At the TASK level, an Al vacancy near the interface of Al2O3 on Al0.25Ga0.75N(0001) (0.8 Å into the Al0.25Ga0.75N from interface 1, the Ga face, (0001), of Al0.25Ga0.75N against Al2O3, at a site bonded to 3 N + 1 O) (remark: one site in one model; shallow levels aren't counted; the defect moves or rebonds away from this site; includes a wider rearrangement of the stack) shows a q(EF = E_VBM), Al0.25Ga0.75N of 3 e and a lowest-energy charge state with the Fermi level at the Al0.25Ga0.75N CBM of -3 e.
According to HISS, Al-on-Si substitution near the SiO2/polar Al0.25Ga0.75N interfaces (5.7 Å inside the a-SiO2 layer, measured from interface 2 with the N-face (000-1) of Al0.25Ga0.75N, site bonded to 4 O atoms) (remark: one site in one model; shallow levels aren't counted; includes a wider rearrangement of the stack) has a q(EF = E_VBM), Al0.25Ga0.75N of 2 e and a lowest-energy charge state with the Fermi level at the Al0.25Ga0.75N CBM of -1 e.